Simulation summary

## low-density a-InGaZnO₄ (ρ = 5.24 g/cm³), O atom (neighbours Ga at 1.83 Å (which has 4 O), Zn at 1.90 Å (3 O), In at 2.08 Å (6 O); 2.93 Å from the defect) at an O vacancy (charge 0; the missing O was bonded to 2 Ga and 2 Zn; nearest metals Ga at 1.5 Å, Ga at 1.6 Å, Zn at 2.5 Å, Zn at 3.3 Å and Zn at 3.6 Å)
r2SCAN with half a core hole results
remark: such values missed their lab check; a learned potential made the glass
O K-edge absorption onset shift relative to the same atom without the defect: -0.40 eV
shift of the intensity-weighted mean energy of the O K-edge absorption vs. the same atom with the defect absent: -0.08 eV